Computed values

DFT (PBEsol) predicts that TiCo2Al (P4/mmm) (-0.8% uniaxial strain along [001]) has an average strain perpendicular to the loading direction of 0.242 %.

DFT (PBEsol) gives rhombohedral CuInSe2 (R3m) ([11-20] axis strained uniaxially by +2%) an average strain perpendicular to the loading direction of -0.693 %.

DFT-LDA gives trigonal Sr3ZrTi2O9 (P-3m1) ([0001] axis strained uniaxially by -3%) an average strain perpendicular to the loading direction of 0.867 %.

DFT (PBEsol) predicts that Cu2InGaO4 (P-3m1) (+1% uniaxial strain along [0001]) has an average strain perpendicular to the loading direction of -0.388 %.

DFT (PBEsol) predicts that trigonal Na2PF (P3) ([0001] axis strained uniaxially by -0.75%) has an average strain perpendicular to the loading direction of 0.283 %.

DFT (PBEsol) predicts that tetragonal ordered InP0.5As0.5 (P-4m2) ([001] axis strained uniaxially by +1%) has an average strain perpendicular to the loading direction of -0.332 %.

DFT (PBE) gives tetragonal Fe6PtNi5 (P4/mmm) ([110] axis strained uniaxially by -0.8%) an average strain perpendicular to the loading direction of 0.311 %.

DFT (PBEsol) predicts that SrIn2P2 (P63/mmc) (+3% uniaxial strain along [0001]) has an average strain perpendicular to the loading direction of -0.616 %.

DFT (PBE) predicts that tetragonal ordered Cd0.2Zn0.8Se (I-4m2) ([110] axis strained uniaxially by +0.8%) has an average strain perpendicular to the loading direction of -0.294 %.

DFT (PBEsol) gives CuAu-ordered GaP0.5As0.5 (P-4m2) ([001] axis strained uniaxially by +1%) an average strain perpendicular to the loading direction of -0.299 %.

DFT (PBE) gives rhombohedral BaTiO3 (R3m) ([1-100] axis strained uniaxially by -3.6%) an average strain perpendicular to the loading direction of 1.319 %.

DFT (PBE) gives tetragonal ZnV2O4 (I4_1/amd) ([110] axis strained uniaxially by +1.2%) an average strain perpendicular to the loading direction of -0.458 %.